First-principles data

Formula, Space group, Theory, c44 [GPa], ν_VRH, Polycrystalline longitudinal sound velocity [km s⁻¹], Shear sound speed (polycrystalline) [km s⁻¹], θD from elastic constants [K]
Mg6S2Se3Te, P3m1, MACE-MPA-0 (machine-learned potential), 14.88, 0.342, 4.836, 2.371, 264.4
ZnAgLa, P-6m2, PET-OMat-S (machine-learned potential), 17.74, 0.347, 3.157, 1.527, 177.3